DFT results

Within GGA-PBEsol, Re3Co3Pt2 (P-6m2) is found to have an average volume per atom of 13.1 Å³/atom.